Compound & Symmetry & System & Method & Remark & Result \\
\hline
Hf & No. 194 & Os diffusing by the vacancy mechanism, substitutional on the Hf site, paired with V_Hf & PBEsol on r²SCAN geometries & the same calculation in r2SCAN missed its lab check on differences between solutes & diffusion activation energy at the equilibrium vacancy concentration 3.19 eV; activation energy of diffusion at a fixed vacancy concentration 0.84 eV \\
Ni$_{3}$Si & No. 221 & La diffusing by the vacancy mechanism, Ni-substitutional, in a pair with V_Ni, rich limits at Δμ$_{i}$ = 0 or zero vacancy formation energy, whichever is reached first, without other compounds & r2SCAN meta-GGA & this method missed its lab check; an upper bound; diffusion in real samples may be far faster & Q with thermal equilibrium vacancies (Ni-rich limit) 1.64 eV; Q with thermal equilibrium vacancies (Si-rich limit) 1.06 eV \\
AlTi$_{2}$C & No. 194 & Ga diffusing by the vacancy mechanism, substitutional on the Al site, paired with V_Al & RPBE on r²SCAN geometries & the same calculation in r2SCAN missed its lab check; diffusion in real samples may be far faster & equilibrium-vacancy diffusion activation energy with μ_Al set to bulk Al 3.52 eV \\
TiSi$_{2}$ & No. 63 & Fe diffusing by the vacancy mechanism, on the Ti site, paired with a V_Ti, axes a < c < b, rich limits from the pure elements or spontaneous vacancy formation, competing phases ignored & optB86b-vdW on r²SCAN geometries & the same calculation in r2SCAN missed its lab check; an upper bound; diffusion in real samples may be far faster & Q with thermal equilibrium vacancies (Ti-rich limit) 6.48 eV; Q with thermal equilibrium vacancies (Si-rich limit) 4.79 eV \\